Simulation summary

According to r2SCAN meta-GGA, Si substituting for In (site 5 of 8) in In8P3Sb5 in Cm (1 in 24) has a length of lattice vector a of 7.736 Å, a lattice parameter b of 4.466 Å, a unit-cell parameter c of 29.15 Å, an average nearest-neighbor distance at the 4-coordinate dopant site of 2.611 Å and a relative change in volume per atom of -0.574 %.
At the r2SCAN meta-GGA level, Cd1 Mg1 Se3 Zn1 in P63mc shows a length of lattice vector a of 4.177 Å and a unit-cell parameter c of 20.59 Å.